Computed values

Formula & Method & Remark & Result \\
\hline
cyclo[CH2CH2CHCHCH2CHCHCH] adsorbed on Al/Cu-terminated η2-CuAl(001) (axes b < c < a) & r2SCAN+rVV10//rev-vdW-DF2 & the same calculation in rev-vdW-DF2 missed its lab check & formation energy (against CH4(g) and H2(g)) 8.35 eV \\
Mo(NH$_{3}$)I$_{2}$* on the Mo/N-terminated β-Mo$_{2}$N(001) surface & r2SCAN+rVV10//rev-vdW-DF2 & the same calculation in rev-vdW-DF2 missed its lab check; some starts fell apart, so it may be short-lived & formation energy (against Mo(s), HI(g), NH3(g) and H2(g)) -4.73 eV \\